First-principles data

We ran HSE06 on a (100)-cut slab of Li5CuO4 (~10 Å thick, indexed on the ordered crystal's axes, outermost Li replaced by Na) and found that its computed band gap is 2.1 eV. When SrWO4 in P2/c is calculated with HSE06, the computed band gap is 4.8 eV. When an ordered CdS0.4Se0.6(100) slab in I-4m2 (8.5 Å slab) is calculated with HSEsol, the computed band gap is 2.2 eV. When a sheet of SnHgSe2 in R3m (1 layer) is calculated with rev-vdW-DF2, the computed band gap is 0.4 eV. We ran HSE03 on a TiNb2Mo3(110) slab in P4/mmm (6.7 Å slab) and found that its computed band gap is 0.0 eV. When a CaRh2Al2(100) slab in P4/mbm (3.7 Å slab) is calculated with r2SCAN, the computed band gap is 0.0 eV. We ran r2SCAN on a CuInGa3(010) slab in P21/m (5.8 Å slab) and found that its computed band gap is 0.0 eV. When a Mg3IrAu2(110) slab in P4/mmm (6.6 Å slab) is calculated with optB86b-vdW, the computed band gap is 0.0 eV.